Calculated properties

* silicon substituting for cobalt at the Σ5 (310)[001] symmetric tilt grain boundary in fluorite CoSi2, segregation site: Co, 1.2 Å from the GB plane, GB area per antisite atom 0.89 nm²: DFT-r2SCAN (remark: not checked against measurements) segregation energy from a substitutional site in bulk CoSi2 (negative if bound) -0.18 eV